DFT results

ruthenium monosilicide [Pm-3m, No. 221], interstitial B (B_i) diffusion / PBEsol on rescaled r2SCAN geometries (remark: not checked against measurements) / Em (3D diffusion, without ZPE) 1.62 eV / ZPE-corrected 3D migration barrier (ZPE from r2SCAN) 1.58 eV
iridium [Fm-3m, No. 225], interstitial N (N_i) diffusion / r2SCAN+rVV10 on rescaled r2SCAN geometries (remark: the same calculation in r2SCAN missed its lab check on diffusivities) / Em (3D diffusion, without ZPE) 2.28 eV / ZPE-corrected 3D migration barrier (ZPE from r2SCAN) 2.23 eV
scandium trialuminide [Pm-3m, No. 221], interstitial H (H_i) diffusion / r²SCAN (remark: not checked against measurements) / Em (3D diffusion, without ZPE) 0.15 eV / activation barrier for 3D migration including zero-point vibrational energy 0.15 eV
titanium [P63/mmc, No. 194], interstitial B (B_i) diffusion / r²SCAN (remark: this method missed its lab check on diffusivities) / Em (3D diffusion, without ZPE) 1.43 eV / activation barrier for 3D migration including zero-point vibrational energy 1.39 eV
titanium disilicide [Fddd, No. 70], interstitial B (B_i) diffusion / r2SCAN+rVV10 on rescaled r2SCAN geometries (remark: not checked against measurements) / Em (3D diffusion, without ZPE) 2.03 eV / ZPE-corrected 3D migration barrier (ZPE from r2SCAN) 2.01 eV
tantalum nitride [P-6m2, No. 187], interstitial B (B_i) diffusion, in its equilibrium configuration B kicks out a host N atom and occupies its site / PBEsol on rescaled r2SCAN geometries (remark: not checked against measurements; the path seems to pass a lower site, so the real barrier is higher; reaching this path from the most stable site may cost more) / Em (3D diffusion, without ZPE) 3.15 eV / ZPE-corrected 3D migration barrier (ZPE from r2SCAN) 3.14 eV
titanium monosilicide [Pnma, No. 62], interstitial C (C_i) diffusion / r²SCAN (remark: not checked against measurements; reaching this path from the most stable site may cost more) / Em (3D diffusion, without ZPE) 1.78 eV / activation barrier for 3D migration including zero-point vibrational energy 1.76 eV
rhenium [P63/mmc, No. 194], interstitial H (H_i) diffusion / r2SCAN+rVV10 on rescaled r2SCAN geometries (remark: the same calculation in r2SCAN missed its lab check on activation energies) / Em (3D diffusion, without ZPE) 0.74 eV / ZPE-corrected 3D migration barrier (ZPE from r2SCAN) 0.81 eV
tungsten mononitride [Pm-3m, No. 221], interstitial F (F_i) diffusion, in its equilibrium configuration F kicks out a host N atom and occupies its site / RPBE on rescaled r2SCAN geometries (remark: not checked against measurements; the lowest interstitial has a host atom off its site, which may take a high barrier to reach; in the undisturbed crystal it would dissolve less, bind to vacancies much more strongly and perhaps move faster; a lower path may have been missed; reaching this path from the most stable site may cost more) / Em (3D diffusion, without ZPE) 4.23 eV / ZPE-corrected 3D migration barrier (ZPE from r2SCAN) 4.25 eV
IrAl [Pm-3m, No. 221], interstitial F (F_i) diffusion / r2SCAN+rVV10 on rescaled r2SCAN geometries (remark: not checked against measurements; the real crystal is probably full of vacancies, unlike this ideal one) / Em (3D diffusion, without ZPE) 0.47 eV / ZPE-corrected 3D migration barrier (ZPE from r2SCAN) 0.46 eV